We ran DFT-PBEsol on GaAl2P3 in Cc, monoclinic and found that its calculated E_gap is 1.46 eV.
We ran vdW-DF3-opt1 on hexagonal YH3O3 and found that its calculated E_gap is 3.75 eV.
When the (10-10) surface of Hf6GaP2 in P-62m (12.3 Å film) is calculated with optB88-vdW, the calculated E_gap is 0.00 eV.
When C15 EuIr2 is calculated with DFT-r2SCAN, the calculated E_gap is 0.00 eV. In the lab, it shows a band gap of 0 eV (a metal, no gap).
When a (100) thin film of NiSiSe (about 8 Å thick) is calculated with DFT-HSE06, the calculated E_gap is 0.31 eV.
When the (001) surface of La2Ni3Si2 in C2/m (11.9 Å film) is calculated with HISS+SOC, the calculated E_gap is 0.00 eV.
We ran HISS on MnFeAs in P-62m and found that its calculated E_gap is 0.00 eV.
When a (100)-oriented surface of Co2PtNi4 in Imm2, orthorhombic (6.3 Å film) is calculated with DFT-r2SCAN, the calculated E_gap is 0.00 eV.
We ran DFT-PBEsol on Ta3NbRu6 in Amm2, orthorhombic and found that its calculated E_gap is 0.00 eV.
We ran PBEsol+DMFT on the (110) surface of Mo5Ir4Rh in P4/mmm (3.9 Å film) and found that its calculated E_gap is 0.00 eV.
When yttrium sesquiselenide in Fddd, orthorhombic is calculated with HISS, the calculated E_gap is 2.55 eV.
We ran DFT-r2SCAN on LuFe4Ge2 in P42/mnm, tetragonal and found that its calculated E_gap is 0.00 eV.
We ran DFT (LDA) on Na2LiRhH6 in Fm-3m and found that its calculated E_gap is 2.92 eV.
We ran AM05 on a (110) thin film of Fe4CoAl (about 8 Å thick, with Sn for the outermost Al) and found that its calculated E_gap is 0.00 eV.
We ran BEEF-vdW on Zn4HgSeTe4 in Cm, monoclinic (remark: doubtful: the gap is so narrow that the bands may be crossed or inverted) and found that its calculated E_gap is 0.09 eV.
We ran DFT (LDA) on Sn4SbAs3S2Te8 in Cm, monoclinic (remark: doubtful: the gap is so narrow that the bands may be crossed or inverted) and found that its calculated E_gap is 0.11 eV.
We ran HISS on YRhP in I41md, tetragonal and found that its calculated E_gap is 0.00 eV.
We ran DFT-HSE06 on a (10-10)-oriented surface of Cs2CaCdI6 in P-3m1, trigonal (14.3 Å film) and found that its calculated E_gap is 3.56 eV.
When TiNbTe in P4/nmm, tetragonal is calculated with r2SCAN+D3(BJ), the calculated E_gap is 0.00 eV.
When Ta4NbW in P4/mmm, tetragonal is calculated with HISS+SOC, the calculated E_gap is 0.00 eV.
When a (10-10)-oriented surface of NaIrS2 in P-3m1, trigonal (12.6 Å film) is calculated with DFT-HSE06, the calculated E_gap is 1.29 eV.
When a (100)-oriented surface of BaPtGe3 in I4mm, tetragonal (9.1 Å film) is calculated with DFT-PBEsol, the calculated E_gap is 0.00 eV.
When a (10-10)-oriented surface of RhZn2Al6 in P-62m, hexagonal (6.1 Å film) is calculated with DFT (LDA), the calculated E_gap is 0.00 eV.
We ran DFT-HSE06 on a (100)-oriented surface of Fe2Al in I4/mmm, tetragonal (4.3 Å film) and found that its calculated E_gap is 0.00 eV.
When a (101)-oriented surface of SrCa4Mg in P4/mmm, tetragonal (11.6 Å film) is calculated with DFT-PBEsol, the calculated E_gap is 0.00 eV.
We ran HISS+SOC on Sc2As in P4/nmm, tetragonal and found that its calculated E_gap is 0.00 eV.
We ran r2SCAN+D3(BJ)-ATM on Ti2AlC in R3m and found that its calculated E_gap is 0.00 eV. In the lab, Ti2AlC (MAX phase) shows a band gap of 0 eV (metallic, no gap).
When a (010)-oriented surface of Ba2NiB2O6 in C2/m, monoclinic (7.9 Å film) is calculated with DFT-r2SCAN, the calculated E_gap is 1.73 eV.
We ran DFT-HSE06 on MgSnP2O8 in C2/m, monoclinic and found that its calculated E_gap is 4.92 eV.
We ran DFT-HSE06 on Ga2Se5 in I4/m, tetragonal and found that its calculated E_gap is 2.39 eV.
We ran DFT-HSE06 on a (010)-oriented surface of WSi2C3 in Imm2, orthorhombic (14.3 Å film) and found that its calculated E_gap is 0.00 eV.
When a (0001)-oriented surface of Rh2Pt in P-3m1, trigonal (19.9 Å film) is calculated with DFT-r2SCAN, the calculated E_gap is 0.00 eV.